DFT results

HSE06 on r2SCAN geometries run on InGaZnO4 quenched into the amorphous state at 3 K ps⁻¹, In atom (with a share of the trapped electrons; neighbours O at 2.19, 2.24, 2.29 and 2.33 Å; H at 1.96 Å; nearest metal In at 2.93 Å; 1.81 Å from the defect) at an O vacancy holding one H (charge -1; as H on metal; the missing O was bonded to 2 In and 1 Zn; nearest metals In at 1.8 Å, In at 1.8 Å, Zn at 2.0 Å, Ga at 3.0 Å and Ga at 3.4 Å) (remark: such values missed their lab check, which had only other elements; a learned potential made the glass; metals trap two of the electrons, and in HSE06 such forms are almost never as stable as charge +1) finished: ¹¹⁵In quadrupole coupling C_Q (eQV_zz/h) = 145 MHz, electric field gradient asymmetry parameter = 0.40